Calculated properties

LDA on r²SCAN+rVV10 geometries predicts that a shorted capacitor of polar (Pca21) Hf0.5Zr0.5O2 (111) between Ti(0001) electrodes (6 cation planes thick, ordered alloy, hcp Ti strained to fit the film, abrupt single-domain model, polarization counted from cubic fluorite) (remark: not checked against measurements; the electrode is strained by up to 7.9%; an electrode reconstructed) has an out-of-plane electric field E<sub>film</sub> (negative if opposed to the polarization P) of 0.7 MV/cm.